Relaxed structures from a DFT study of C on Si's site near the interface of SiO2 on the polar faces of 4H-SiC

They can include metastable forms and reference structures, such as a clean host or a free molecule. Learned potentials proposed many of the starting structures, and made any amorphous part.

A periodic cell (C92H8O63Si119), relaxed in r2SCAN:
282
Lattice="11.0972 0 0 -0.4268 11.089 0 -0.8096 0.6209 25.9901" pbc="T T T"
C 4.05 4.635 0.506
C 4.923 1.636 0.643
C 3.151 7.623 0.611
C 7.952 1.04 0.735
C 0.961 5.3 0.725
C 6.145 6.863 0.694
C 8.266 9.026 0.698
C 10.842 0.11 0.757
C 1.877 2.381 0.758
C 10.006 3.048 0.781
C 7.023 3.889 0.775
C 9.173 6.066 0.808
C 0.172 8.287 0.8
C 5.294 9.815 0.777
C 2.308 10.56 0.755
Si 3.617 2.898 1.233
Si 2.742 5.852 1.168
Si 6.587 2.174 1.346
Si 5.728 5.13 1.291
Si 7.842 7.32 1.346
Si 4.862 8.084 1.323
Si 1.884 8.817 1.337
Si 7.024 10.319 1.267
Si 1.45 0.66 1.376
Si 0.596 3.577 1.381
Si 8.729 4.316 1.385
Si -0.236 6.584 1.433
Si 9.973 9.498 1.373
Si 4.024 11.043 1.357
Si 9.625 1.362 1.491
C 2.742 5.842 3.125
C 6.587 2.149 3.234
C 3.612 2.897 3.163
C 5.721 5.11 3.194
C 7.867 7.317 3.231
C 4.868 8.07 3.211
C 1.897 8.803 3.228
C 7.026 10.309 3.19
C 4.027 11.035 3.239
C 1.461 0.667 3.259
C 9.595 1.386 3.328
C 0.611 3.607 3.261
C 8.728 4.354 3.26
C -0.23 6.57 3.287
C 9.992 9.519 3.257
Si 5.303 3.385 3.842
Si 2.333 4.124 3.822
Si 4.44 6.339 3.823
Si 6.583 8.568 3.834
Si 6.164 0.427 3.86
Si 3.177 1.177 3.856
Si 0.203 1.894 3.92
Si 8.292 2.63 3.889
Si 10.438 4.842 3.892
Si 7.431 5.592 3.854
Si 1.489 7.07 3.851
Si 9.574 7.802 3.887
Si 3.598 9.305 3.862
Si 0.612 10.024 3.879
Si 8.719 10.749 3.898
C 5.308 3.378 5.746
C 2.337 4.124 5.737
C 7.437 5.593 5.748
C 4.448 6.34 5.73
C 1.487 7.071 5.75
C 6.584 8.562 5.737
C 6.165 0.415 5.755
C 3.179 1.171 5.761
C 0.195 1.896 5.797
C 8.292 2.629 5.772
C 10.437 4.847 5.773
C 9.579 7.805 5.772
C 3.602 9.301 5.76
C 0.617 10.027 5.776
C 8.719 10.752 5.781
Si 1.476 0.667 6.407
Si 9.574 1.393 6.391
Si 6.581 2.135 6.382
Si 3.607 2.891 6.39
Si 0.634 3.627 6.388
Si 8.723 4.358 6.379
Si 5.724 5.109 6.365
Si 2.756 5.842 6.388
Si -0.222 6.576 6.377
Si 7.86 7.324 6.367
Si 4.879 8.064 6.374
Si 1.903 8.795 6.394
Si 10.006 9.529 6.403
Si 7.01 10.275 6.398
Si 4.032 11.024 6.393
C 7.86 7.33 8.246
C 1.476 0.67 8.299
C 9.574 1.39 8.266
C 6.579 2.126 8.267
C 3.61 2.885 8.291
C 0.639 3.628 8.271
C 8.729 4.355 8.259
C 5.723 5.11 8.251
C 2.754 5.842 8.29
C -0.216 6.58 8.256
C 4.884 8.063 8.271
C 1.905 8.795 8.287
C 10.009 9.534 8.29
C 7.012 10.278 8.293
C 4.032 11.019 8.292
Si 6.99 3.857 8.848
Si 9.161 6.112 8.841
Si 7.872 0.916 8.926
Si 4.88 1.651 8.945
Si 1.907 2.401 8.934
Si 10.036 3.102 8.868
Si 4.03 4.608 8.927
Si 1.048 5.347 8.927
Si 6.161 6.83 8.898
Si 3.188 7.566 8.929
Si 0.196 8.298 8.912
Si 8.295 9.044 8.912
Si 5.307 9.782 8.929
Si 2.328 10.522 8.924
Si -0.667 11.265 8.919
C 10.048 3.086 10.735
C 6.984 3.848 10.701
C 9.161 6.115 10.693
C 7.877 0.919 10.84
C 1.905 2.41 10.842
C 4.035 4.611 10.835
C 1.046 5.345 10.845
C 6.164 6.829 10.796
C 3.197 7.568 10.841
C 0.194 8.292 10.805
C 8.297 9.042 10.808
C 5.31 9.782 10.836
C 2.325 10.523 10.813
C -0.669 11.272 10.813
C 4.879 1.65 10.875
Si 8.731 4.349 11.125
Si 1.471 0.675 11.424
Si 5.769 5.092 11.404
Si -0.264 6.565 11.43
Si 7.879 7.296 11.4
Si 1.897 8.799 11.436
Si 10.016 9.54 11.408
Si 9.583 1.413 11.484
Si 6.604 2.163 11.463
Si 3.6 2.902 11.509
Si 0.601 3.619 11.479
Si 2.763 5.845 11.476
Si 4.909 8.061 11.488
Si 7.021 10.275 11.454
Si 4.021 10.996 11.486
C 8.741 4.329 12.85
C 1.477 0.678 13.281
C 5.814 5.08 13.285
C 7.899 7.264 13.292
C 1.882 8.796 13.311
C 10.027 9.553 13.274
C 7.022 10.273 13.343
C 6.619 2.174 13.393
C 0.562 3.624 13.435
C 2.782 5.861 13.385
C -0.298 6.544 13.354
C 4.938 8.058 13.45
C 4.022 10.978 13.404
C 9.578 1.424 13.498
C 3.583 2.922 13.468
Si 7.635 5.433 13.819
Si 8.352 2.871 13.915
Si 10.19 4.79 13.886
Si 4.558 6.299 13.949
Si 1.421 7.078 13.928
Si 9.57 7.836 13.874
Si 0.624 10.047 13.907
Si 6.17 0.426 13.971
Si 3.171 1.148 13.964
Si 0.227 1.87 14.024
Si 5.347 3.41 13.973
Si 6.701 8.53 14.004
Si 8.726 10.719 13.972
Si 2.249 4.193 14.065
Si 3.561 9.218 14.052
C 8.708 4.408 15.175
H 1.266 7.16 15.376
O 9.406 8.049 15.508
O 6.046 0.439 15.582
O 2.985 1.035 15.596
O 5.509 3.618 15.604
O 4.8 6.162 15.577
O 7.147 8.58 15.637
O 0.688 10.224 15.552
O 8.711 10.292 15.588
O 0.451 1.667 15.684
O 2.01 4.472 15.685
O 3.32 8.945 15.667
C 8.482 8.969 16.016
Si 1.564 0.555 16.233
H 8.682 4.452 16.259
Si 5.198 4.906 16.536
Si 6.239 0.775 17.136
Si 2.417 5.124 17.123
O 2.447 6.741 17.116
Si 3.064 8.247 17.126
H 10.464 1.759 17.159
O 7.5 1.778 17.262
O 3.9 4.568 17.438
O 8.653 8.975 17.359
O 6.303 5.271 17.647
O 4.933 1.538 17.738
O 1.724 0.454 17.829
O 4.52 8.202 17.804
O 6.05 10.441 17.871
O 10.042 1.523 17.998
O 2.058 9.103 18.062
Si 8.622 2.168 18.361
O 8.749 3.792 18.447
O 1.528 4.562 18.352
O 9.002 6.496 18.532
Si 5.606 9.072 18.608
Si 8.413 8.011 18.651
O 6.817 8.046 18.893
Si 1.537 10.363 18.939
Si 4.623 2.243 19.168
O 3.059 2.612 19.338
Si 5.942 5.07 19.255
Si 8.766 5.12 19.381
O 5.543 3.519 19.466
Si 1.926 3.7 19.683
H 4.899 5.973 19.732
O 0.134 10.148 19.681
O 8.122 1.51 19.756
O 9.099 8.712 19.924
O 4.967 9.525 20.015
O 7.316 5.293 20.082
O 2.61 10.661 20.131
O 0.578 2.975 20.215
O 5.067 1.15 20.265
O 9.877 4.893 20.532
Si 10.063 9.735 20.705
Si 4.152 10.754 20.655
O 2.449 4.674 20.901
Si 8.65 1.204 21.248
Si -0.5 3.624 21.252
O 9.197 10.993 21.251
O 9.523 2.509 21.686
O 1.044 6.725 21.74
O -0.366 8.982 21.979
O 7.356 0.982 22.218
Si 1.641 5.278 22.177
O 4.553 10.682 22.222
O 0.39 4.253 22.477
Si 0.146 7.654 22.717
Si 5.636 11.552 23.073
O 9.946 6.783 23.189
O 2.503 5.544 23.525
O 5.212 1.587 23.833
O 1.094 7.986 24.001
O 8.824 4.459 24.101
O 4.074 3.709 24.215
O 9.754 2.027 24.306
O 5.067 5.99 24.311
O 3.909 8.171 24.258
O 6.654 8.259 24.274
O 2.398 10.131 24.337
O 8.709 10.366 24.331
O 6.17 10.679 24.311
O -0.005 11.232 24.327
O 2.607 1.592 24.367
Si 9.58 5.878 24.468
Si 3.659 5.187 24.608
Si 4.061 2.214 24.748
Si 2.414 8.567 24.744
Si 5.301 7.517 24.814
Si 7.309 9.675 24.834
Si 1.493 11.324 24.902
Si 9.626 11.622 24.88
Si 8.792 3.119 25.042
O 7.438 2.141 25.326
O -0.1 5.679 25.282
O 8.537 6.767 25.349
H 0.987 3.013 25.653
H 6.245 4.498 25.67
H -0.657 8.86 25.695
H 4.452 10.45 25.675

A periodic cell (C92H8O63Si119, charge +1, net moment 1 μB), relaxed in r2SCAN:
282
Lattice="11.0972 0 0 -0.4268 11.089 0 -0.8096 0.6209 25.9901" pbc="T T T"
C 4.051 4.644 0.501
C 4.925 1.645 0.638
C 3.155 7.632 0.604
C 7.956 1.05 0.725
C 0.96 5.306 0.713
C 6.149 6.872 0.688
C 8.27 9.036 0.692
C 2.311 10.57 0.748
C 10.845 0.119 0.75
C 1.879 2.391 0.752
C 10.007 3.055 0.774
C 7.024 3.897 0.768
C 9.178 6.071 0.795
C 0.176 8.297 0.794
C 5.296 9.825 0.771
Si 3.618 2.909 1.227
Si 2.745 5.866 1.161
Si 6.585 2.183 1.339
Si 5.728 5.14 1.285
Si 7.842 7.335 1.341
Si 4.864 8.094 1.316
Si 1.889 8.829 1.331
Si 7.024 10.33 1.259
Si 1.452 0.669 1.37
Si 0.595 3.584 1.376
Si 8.73 4.322 1.379
Si -0.233 6.6 1.43
Si 9.974 9.51 1.367
Si 4.025 11.053 1.351
Si 9.628 1.371 1.486
C 2.744 5.85 3.12
C 6.591 2.156 3.228
C 3.615 2.905 3.159
C 5.723 5.118 3.189
C 7.872 7.324 3.225
C 4.871 8.078 3.205
C 1.901 8.812 3.223
C 7.03 10.318 3.184
C 4.03 11.043 3.233
C 1.464 0.675 3.254
C 9.598 1.394 3.324
C 0.614 3.616 3.256
C 8.731 4.362 3.254
C -0.226 6.578 3.281
C 9.996 9.528 3.252
Si 5.304 3.394 3.838
Si 2.335 4.133 3.818
Si 7.432 5.6 3.85
Si 4.442 6.348 3.818
Si 1.493 7.082 3.848
Si 6.584 8.578 3.829
Si 6.165 0.435 3.856
Si 3.179 1.186 3.852
Si 0.205 1.903 3.917
Si 8.293 2.639 3.885
Si 10.439 4.85 3.887
Si 9.575 7.813 3.885
Si 3.601 9.315 3.859
Si 0.615 10.034 3.875
Si 8.721 10.758 3.894
C 5.311 3.385 5.741
C 2.34 4.131 5.733
C 7.441 5.6 5.744
C 4.451 6.348 5.726
C 1.491 7.079 5.745
C 6.588 8.569 5.732
C 6.168 0.421 5.751
C 3.182 1.177 5.757
C 0.199 1.903 5.794
C 8.296 2.636 5.768
C 10.441 4.855 5.768
C 9.583 7.812 5.768
C 3.606 9.308 5.756
C 0.621 10.035 5.772
C 8.723 10.76 5.777
Si 1.481 0.673 6.405
Si 9.579 1.4 6.389
Si 6.586 2.141 6.38
Si 3.611 2.897 6.388
Si 0.638 3.634 6.386
Si 8.727 4.364 6.376
Si 5.729 5.114 6.362
Si 2.761 5.848 6.386
Si -0.217 6.582 6.375
Si 7.864 7.331 6.365
Si 4.883 8.07 6.372
Si 1.907 8.802 6.392
Si 10.011 9.536 6.401
Si 7.015 10.282 6.396
Si 4.036 11.03 6.391
C 5.726 5.117 8.247
C 7.863 7.337 8.242
C 1.479 0.677 8.296
C 9.577 1.397 8.264
C 6.582 2.132 8.264
C 3.613 2.892 8.288
C 0.643 3.635 8.269
C 8.732 4.362 8.256
C 2.758 5.849 8.287
C -0.212 6.587 8.253
C 4.887 8.07 8.268
C 1.908 8.802 8.284
C 10.013 9.541 8.287
C 7.015 10.285 8.289
C 4.035 11.026 8.289
Si 6.994 3.862 8.847
Si 9.165 6.118 8.84
Si 7.877 0.921 8.927
Si 4.884 1.656 8.946
Si 1.911 2.406 8.935
Si 10.04 3.108 8.869
Si 4.035 4.614 8.927
Si 1.053 5.353 8.928
Si 6.165 6.836 8.897
Si 3.193 7.571 8.93
Si 0.201 8.304 8.913
Si 8.299 9.05 8.912
Si 5.311 9.787 8.929
Si 2.333 10.527 8.924
Si -0.662 11.271 8.919
C 10.053 3.091 10.735
C 6.987 3.854 10.697
C 9.165 6.122 10.69
C 7.881 0.925 10.838
C 1.908 2.417 10.839
C 4.039 4.617 10.833
C 1.05 5.352 10.843
C 6.168 6.835 10.793
C 3.2 7.575 10.839
C 0.198 8.298 10.803
C 8.3 9.049 10.805
C 5.314 9.788 10.833
C 2.329 10.53 10.811
C -0.666 11.279 10.811
C 4.882 1.656 10.872
Si 8.73 4.359 11.125
Si 1.473 0.683 11.427
Si 5.771 5.101 11.406
Si -0.262 6.572 11.433
Si 7.881 7.304 11.402
Si 1.899 8.807 11.439
Si 10.018 9.547 11.411
Si 9.584 1.42 11.49
Si 6.606 2.17 11.466
Si 3.602 2.91 11.513
Si 0.604 3.628 11.484
Si 2.766 5.853 11.48
Si 4.911 8.069 11.492
Si 7.022 10.282 11.458
Si 4.024 11.004 11.49
C 8.749 4.33 12.849
C 1.482 0.684 13.279
C 5.821 5.085 13.282
C 7.905 7.268 13.29
C 1.886 8.801 13.31
C 10.031 9.558 13.274
C 7.027 10.278 13.342
C 6.624 2.179 13.392
C 0.567 3.629 13.434
C 2.788 5.867 13.384
C -0.293 6.549 13.352
C 4.943 8.064 13.447
C 4.027 10.983 13.403
C 9.583 1.429 13.497
C 3.588 2.928 13.467
Si 7.639 5.439 13.821
Si 8.355 2.877 13.92
Si 10.194 4.797 13.889
Si 1.425 7.085 13.932
Si 9.574 7.842 13.877
Si 0.628 10.054 13.911
Si 6.173 0.432 13.975
Si 3.175 1.155 13.967
Si 0.232 1.876 14.029
Si 5.351 3.416 13.977
Si 4.563 6.306 13.952
Si 6.705 8.536 14.008
Si 8.73 10.724 13.976
Si 2.253 4.2 14.07
Si 3.564 9.223 14.057
C 8.71 4.415 15.174
H 1.267 7.167 15.378
O 9.412 8.054 15.508
O 6.049 0.446 15.583
O 2.989 1.041 15.595
O 5.516 3.627 15.603
O 4.81 6.169 15.576
O 7.151 8.585 15.636
O 0.691 10.232 15.551
O 8.715 10.297 15.588
O 0.458 1.675 15.683
O 2.01 4.481 15.685
O 3.324 8.948 15.666
C 8.487 8.974 16.021
Si 1.569 0.563 16.238
H 8.682 4.46 16.258
Si 5.203 4.913 16.541
Si 6.245 0.779 17.14
Si 2.418 5.131 17.128
O 2.449 6.748 17.111
Si 3.067 8.253 17.131
H 10.474 1.771 17.175
O 7.505 1.784 17.257
O 3.902 4.574 17.434
O 8.657 8.981 17.358
O 6.309 5.279 17.647
O 4.938 1.54 17.74
O 1.729 0.464 17.831
O 4.522 8.208 17.806
O 6.058 10.443 17.865
O 10.043 1.521 18.003
O 2.057 9.111 18.058
Si 8.624 2.175 18.361
O 8.758 3.799 18.438
O 1.53 4.567 18.354
O 9.009 6.503 18.527
Si 5.612 9.076 18.608
Si 8.417 8.015 18.653
O 6.821 8.048 18.889
Si 1.54 10.369 18.941
Si 4.63 2.249 19.171
O 3.066 2.62 19.337
Si 5.951 5.075 19.258
Si 8.775 5.125 19.376
O 5.551 3.524 19.461
Si 1.931 3.704 19.685
H 4.907 5.978 19.733
O 0.136 10.158 19.679
O 8.117 1.522 19.755
O 9.101 8.72 19.924
O 4.977 9.534 20.015
O 7.327 5.297 20.081
O 2.615 10.664 20.13
O 0.585 2.977 20.219
O 5.071 1.157 20.27
O 9.887 4.9 20.525
Si 10.063 9.747 20.701
Si 4.156 10.759 20.653
O 2.453 4.681 20.901
Si 8.651 1.215 21.245
Si -0.496 3.63 21.249
O 9.197 11.003 21.249
O 9.524 2.519 21.687
O 1.048 6.736 21.736
O -0.364 8.997 21.978
O 7.36 0.99 22.221
Si 1.641 5.287 22.172
O 4.554 10.685 22.223
O 0.389 4.265 22.478
Si 0.15 7.668 22.706
Si 5.638 11.558 23.066
O 9.948 6.796 23.181
O 2.5 5.555 23.525
O 5.216 1.591 23.835
O 1.093 7.997 23.998
O 8.821 4.47 24.099
O 4.08 3.719 24.212
O 9.756 2.036 24.302
O 5.072 5.997 24.309
O 3.914 8.18 24.253
O 6.664 8.261 24.273
O 2.406 10.142 24.334
O 8.714 10.371 24.328
O 6.171 10.685 24.31
O -0.002 11.239 24.322
O 2.607 1.605 24.364
Si 9.582 5.887 24.452
Si 3.661 5.196 24.597
Si 4.063 2.223 24.738
Si 2.417 8.577 24.732
Si 5.305 7.525 24.804
Si 7.312 9.683 24.824
Si 1.497 11.333 24.891
Si 9.63 11.629 24.869
Si 8.793 3.126 25.032
O 7.44 2.147 25.323
O -0.102 5.698 25.28
O 8.548 6.779 25.348
H 0.989 3.024 25.646
H 6.246 4.505 25.663
H -0.652 8.869 25.688
H 4.455 10.459 25.668

A periodic cell (C92H8O63Si119, charge +2), relaxed in r2SCAN:
282
Lattice="11.0972 0 0 -0.4268 11.089 0 -0.8096 0.6209 25.9901" pbc="T T T"
C 4.05 4.634 0.499
C 4.924 1.633 0.631
C 3.157 7.625 0.609
C 10.843 0.11 0.748
C 7.954 1.042 0.718
C 1.876 2.382 0.748
C 0.955 5.294 0.705
C 6.15 6.862 0.689
C 8.27 9.027 0.692
C 2.308 10.561 0.744
C 10.002 3.045 0.769
C 7.02 3.887 0.768
C 9.178 6.059 0.789
C 0.175 8.288 0.792
C 5.294 9.814 0.768
Si 3.616 2.899 1.221
Si 2.744 5.859 1.159
Si 6.578 2.174 1.338
Si 5.724 5.132 1.285
Si 7.838 7.33 1.343
Si 4.863 8.086 1.318
Si 1.887 8.823 1.33
Si 7.02 10.323 1.256
Si 4.022 11.045 1.347
Si 1.448 0.661 1.367
Si 0.588 3.574 1.374
Si 8.724 4.311 1.378
Si -0.236 6.596 1.431
Si 9.971 9.503 1.367
Si 9.624 1.363 1.484
C 2.738 5.839 3.118
C 6.586 2.145 3.227
C 3.61 2.893 3.155
C 5.718 5.107 3.189
C 7.869 7.313 3.225
C 4.867 8.068 3.206
C 1.895 8.803 3.223
C 7.026 10.308 3.182
C 4.026 11.032 3.231
C 1.459 0.666 3.252
C 9.593 1.384 3.323
C 0.608 3.605 3.254
C 8.726 4.352 3.253
C -0.232 6.567 3.28
C 9.992 9.518 3.252
Si 5.297 3.384 3.837
Si 2.329 4.123 3.815
Si 7.426 5.591 3.85
Si 4.436 6.339 3.818
Si 1.488 7.073 3.847
Si 6.578 8.57 3.829
Si 6.158 0.426 3.856
Si 3.174 1.176 3.85
Si 0.199 1.893 3.916
Si 8.287 2.629 3.885
Si 10.432 4.841 3.887
Si 9.57 7.806 3.886
Si 3.595 9.306 3.858
Si 0.609 10.026 3.876
Si 8.714 10.75 3.894
C 5.303 3.374 5.739
C 2.332 4.119 5.731
C 7.433 5.59 5.744
C 4.442 6.337 5.724
C 1.483 7.068 5.745
C 6.581 8.559 5.731
C 6.161 0.41 5.75
C 3.175 1.166 5.756
C 0.191 1.892 5.794
C 8.288 2.626 5.769
C 10.433 4.845 5.768
C 9.576 7.803 5.769
C 3.598 9.298 5.755
C 0.612 10.025 5.772
C 8.715 10.75 5.778
Si 1.474 0.662 6.405
Si 9.571 1.391 6.39
Si 6.578 2.129 6.379
Si 3.603 2.884 6.386
Si 0.629 3.622 6.386
Si 8.719 4.355 6.376
Si 5.72 5.103 6.36
Si 2.752 5.835 6.383
Si -0.225 6.572 6.375
Si 7.857 7.321 6.365
Si 4.875 8.059 6.371
Si 1.899 8.792 6.39
Si 10.004 9.527 6.403
Si 7.008 10.271 6.397
Si 4.028 11.018 6.39
C 5.715 5.107 8.244
C 7.854 7.328 8.242
C 1.469 0.666 8.297
C 9.567 1.386 8.268
C 6.572 2.12 8.264
C 3.602 2.881 8.287
C 0.631 3.624 8.271
C 8.722 4.352 8.258
C 2.745 5.835 8.281
C -0.224 6.577 8.255
C 4.877 8.058 8.267
C 1.895 8.793 8.281
C 10.002 9.531 8.29
C 7.006 10.273 8.29
C 4.026 11.014 8.288
Si 6.983 3.851 8.844
Si 9.153 6.11 8.842
Si 7.867 0.907 8.929
Si 4.873 1.644 8.945
Si 1.901 2.395 8.936
Si 10.028 3.098 8.871
Si 4.023 4.601 8.924
Si 1.041 5.341 8.928
Si 6.156 6.824 8.895
Si 3.178 7.557 8.92
Si 0.191 8.294 8.913
Si 8.288 9.039 8.915
Si 5.303 9.777 8.93
Si 2.324 10.516 8.922
Si -0.67 11.26 8.921
C 10.04 3.08 10.745
C 6.975 3.843 10.694
C 9.151 6.114 10.697
C 7.87 0.911 10.842
C 1.896 2.406 10.841
C 4.026 4.606 10.83
C 1.032 5.339 10.843
C 6.158 6.824 10.791
C 3.176 7.559 10.818
C 0.183 8.288 10.806
C 8.288 9.038 10.814
C 5.305 9.776 10.833
C 2.318 10.518 10.81
C -0.676 11.268 10.817
C 4.87 1.645 10.87
Si 8.71 4.356 11.127
Si 1.466 0.673 11.427
Si 5.757 5.092 11.403
Si -0.276 6.562 11.437
Si 7.862 7.301 11.419
Si 1.888 8.794 11.434
Si 10.005 9.536 11.409
Si 9.571 1.407 11.493
Si 6.595 2.16 11.462
Si 3.592 2.899 11.514
Si 0.593 3.617 11.49
Si 2.748 5.841 11.473
Si 4.882 8.052 11.472
Si 7.009 10.268 11.475
Si 4.015 10.991 11.488
C 8.746 4.312 12.853
C 1.477 0.672 13.281
C 5.811 5.07 13.277
C 7.896 7.252 13.325
C 1.871 8.788 13.306
C 10.023 9.546 13.285
C 6.616 2.169 13.377
C 0.557 3.616 13.44
C 2.764 5.846 13.373
C -0.31 6.541 13.363
C 4.888 8.031 13.373
C 7.017 10.259 13.374
C 4.022 10.964 13.399
C 9.577 1.411 13.509
C 3.58 2.913 13.468
Si 7.619 5.429 13.837
Si 8.338 2.861 13.923
Si 10.183 4.782 13.898
Si 4.536 6.292 13.938
Si 1.417 7.072 13.935
Si 9.557 7.84 13.867
Si 0.632 10.047 13.909
Si 6.161 0.428 13.976
Si 3.175 1.138 13.969
Si 0.229 1.864 14.038
Si 5.343 3.403 13.974
Si 3.559 9.199 14.043
Si 8.722 10.707 13.956
Si 2.244 4.187 14.076
Si 6.592 8.505 14.072
C 8.691 4.4 15.174
H 1.266 7.152 15.384
O 6.033 0.521 15.573
O 2.993 1.007 15.595
O 5.525 3.611 15.595
O 4.748 6.127 15.557
O 9.508 8.091 15.564
O 6.783 8.445 15.63
O 3.324 8.917 15.648
O 0.664 10.22 15.556
O 8.829 10.287 15.643
O 0.468 1.664 15.689
O 2.01 4.468 15.689
Si 1.575 0.548 16.248
C 9.037 9.128 16.182
H 8.654 4.443 16.258
Si 5.198 4.899 16.529
Si 6.26 0.833 17.127
Si 2.433 5.112 17.134
O 2.477 6.729 17.118
Si 3.097 8.234 17.124
H -0.575 1.818 17.208
O 7.533 1.823 17.244
O 3.912 4.541 17.439
O 8.995 9.076 17.457
O 6.319 5.267 17.62
O 1.737 0.441 17.838
O 4.962 1.579 17.754
O 4.548 8.226 17.808
O 6.114 10.486 17.806
O 10.059 1.508 17.998
O 2.057 9.087 18.027
Si 8.65 2.186 18.36
O 8.808 3.81 18.429
O 1.541 4.549 18.357
O 9.111 6.515 18.517
Si 5.688 9.105 18.522
Si 8.541 8.019 18.699
O 6.948 8.113 18.729
Si 1.582 10.34 18.939
Si 4.658 2.268 19.196
Si 5.978 5.093 19.236
O 3.09 2.619 19.368
Si 8.825 5.134 19.365
O 5.575 3.549 19.493
Si 1.947 3.7 19.697
H 4.949 6.017 19.704
O 0.188 10.131 19.707
O 8.139 1.53 19.75
O 7.367 5.347 20.032
O 9.151 8.694 20.008
O 5.115 9.554 19.965
O 2.7 10.612 20.088
O 0.601 2.971 20.232
O 5.109 1.16 20.276
O 9.913 4.906 20.531
Si 4.238 10.736 20.618
Si -0.98 9.76 20.749
O 2.459 4.692 20.903
Si 8.67 1.222 21.244
O 9.235 11.022 21.245
Si -0.479 3.631 21.258
O 9.53 2.531 21.691
O 1.054 6.744 21.748
O -0.325 9.027 22.037
O 7.383 0.983 22.221
Si 1.649 5.293 22.176
O 4.607 10.643 22.195
O 0.4 4.269 22.488
Si 0.161 7.667 22.73
Si 5.654 11.542 23.053
O 9.947 6.798 23.182
O 2.51 5.553 23.529
O 5.206 1.566 23.809
O 1.097 7.972 24.03
O 8.815 4.463 24.095
O 4.093 3.709 24.21
O 9.744 2.023 24.3
O 5.08 5.988 24.312
O 3.919 8.174 24.257
O 6.668 8.252 24.275
O 2.405 10.132 24.33
O 8.72 10.354 24.328
O 6.18 10.684 24.313
O -0.003 11.236 24.318
O 2.604 1.599 24.36
Si 9.576 5.879 24.443
Si 3.67 5.185 24.594
Si 4.067 2.208 24.723
Si 2.423 8.569 24.738
Si 5.309 7.517 24.802
Si 7.315 9.674 24.821
Si 1.496 11.326 24.884
Si 9.628 11.619 24.865
Si 8.785 3.118 25.026
O 7.426 2.143 25.322
O -0.112 5.695 25.281
O 8.546 6.77 25.35
H 0.984 3.015 25.643
H 6.24 4.494 25.663
H -0.654 8.86 25.687
H 4.455 10.446 25.665
